Computed values

reaction of adsorbed cyclo[CCHCH(O)CHCH] with adsorbed O to adsorbed cyclo[CCCHCH(O)CH] and OH on Ir(100)
functional: harmonic transition-state theory on r2SCAN+rVV10//rev-vdW-DF2
remark: the same calculation in rev-vdW-DF2 missed its lab check on barriers
log10 of the forward rate constant in s⁻¹ (200 °C, per site at unit coverages): 1.1
log10 of the forward rate constant in s⁻¹ (300 °C, per site at unit coverages): 3.2
log10 of the forward rate constant in s⁻¹ (400 °C, per site at unit coverages): 4.7
log10 of the backward rate constant in s⁻¹ (300 °C, per site at unit coverages): 1.9

bare W(110), one impact of a neutral 75 eV Ar atom, incident along the normal, aimed at a point 0.1 Å from the middle of the widest gap between the top atoms, on a line that passes 1.57 Å from W at the top and 1.73 Å from W at the top, slab at 0 K
functional: PBEsol on r2SCAN geometries
remark: not checked against measurements; an atom ended towards the impact's periodic image; a longer run might end differently; one trajectory, not a mean
lasting energy change (of the relaxed slab and whatever left it, at rest, over the untouched slab and the free projectile): 3.46 eV

heavily doped Si (Fd-3m) with Be substituting for 0.781% of the host atoms (3.9×10²⁰ cm⁻³), periodically repeated neutral dopants, lattice constants fixed at the undoped r2SCAN values, no SOC
functional: HSE06 on r2SCAN geometries
remark: not checked against measurements
Fermi level below the valence band edge (undoped host with as many holes in jellium): 0.259 eV

a shorted capacitor of polar (Pca21) ZrO2 (001) between Hf(0001) electrodes, 8 cation planes thick, hcp Hf strained to fit the film, abrupt single-domain model, polarization counted from cubic fluorite
functional: r2SCAN+rVV10
remark: not checked against measurements
out-of-plane polarization in the film's middle as a share of the bulk's: 97 %